DFT results

Compound, Case, Method, Remark, Vertical charge transition level above the GaN VBM (charge -2 → -3) [eV], Ionic relaxation energy in charge state -3 after a vertical transition from charge state -2 [eV], Vertical charge transition level above the GaN VBM (charge -3 → -2) [eV], Ionic relaxation energy in charge state -2 after a vertical transition from charge state -3 [eV], ΔQ between the relaxed geometries of charge states -2 and -3 [amu^½ Å]
Ga vacancy near the interface of Al2O3 on GaN(0001), "4.2 Å deep in GaN from interface 2, the N-polar (000-1) face of GaN in contact with Al2O3, 4-fold N coordinated", HSE06 hybrid DFT, one site in one model; this method missed its lab check, 2.95, 0.75, 1.62, 0.57, 1.9